formula  space group  system  experiment  theory  remark  result
La2Ir2Cu  No. 71  -  -  PBEsol  -  elastic Debye temperature 185.8 K
BaCrO4 (barium chromate)  No. 63  (100)-oriented surface, film thickness 7.7 Å  -  PBEsol  -  ionization potential 7.16 eV
Sc4PdZnGa2(11-20) surface  No. 166  film thickness 11.7 Å  -  HSE06  doubtful: it includes the strain energy of another functional's geometry  surface energy 1.35 J/m2
TaNb6Ru7(110) surface  No. 12  film thickness 8.5 Å  -  BEEF-vdW  -  density of states within about 0.2 eV of the Fermi level 0.823 states/eV per atom
LiRuO3(100) surface  No. 62  film thickness 10.3 Å  -  PBEsol  -  surface energy 1.15 J/m2
tetragonal cesium strontium chloride  -  -  -  PBEsol  -  shear modulus (Hill average) 9.64 GPa; Young's modulus (Hill average) 25.36 GPa; elastic constant C11 29.21 GPa; elastic constant C12 18.54 GPa; elastic constant C13 14.53 GPa; elastic constant C33 58.26 GPa
Zr3AlO  Cmcm  neutral H interstitial, 30-atom cell, from the pure elements  -  r²SCAN  -  formation energy -0.62 eV
SnSi3C2Ge2  No. 5  neutral Si vacancy (site 2 of 2), 32-atom cell, chemical potentials of the pure elements  -  optB88-vdW  doubtful: it includes the strain energy of another functional's geometry  formation energy 2.78 eV
Ti6Rh7Al16  Fm-3m  Au substituting for Rh (site 1 of 2), 1 in 7  -  r²SCAN  -  substitution energy 1.04 eV
stannite Cu2CdGeSe4  I-42m  Ag substituting for Cu, 1 in 8  undoped Cu2CdGeSe4 (stannite, I-42m): band gap 1.29 eV (300 K, indirect)  HSEsol+SOC  -  theoretical widest gap near the Fermi level 0.821 eV; theoretical gap between filled and empty levels 0.821 eV
Ag3SbSe3  No. 148  Bi substituting for Sb, substitution level 1/4  -  LDA  doubtful: it includes the strain energy of another functional's geometry  substitution energy -0.29 eV
famatinite-type Cu3AsSe4  -  Pd substituting for As, substitution level 1/4  -  HSE06  doubtful: it includes the strain energy of another functional's geometry  substitution energy 0.90 eV
Zr4Sn2CN(11-20) surface  No. 164  film thickness 5.0 Å  -  HSE06  -  theoretical band gap 0.00 eV
alpha-tellurium dioxide(100) surface  -  film thickness 12.1 Å  bulk TeO2 (α, P41212): optical gap 3.75 eV  r²SCAN  -  theoretical band gap 3.41 eV
LaYAgCu(110) surface  No. 99  film thickness 7.5 Å  -  HSE06  doubtful: it includes the strain energy of another functional's geometry  surface energy 0.93 J/m2
SrFeRhAs2  No. 119  Sn substituting for As, 25% Sn substitution  -  r²SCAN  -  lattice constant a 4.116 Å; lattice constant c 11.66 Å; mean distance from the doped site to its 4 nearest neighbours 2.558 Å; change in volume per atom 3.251 %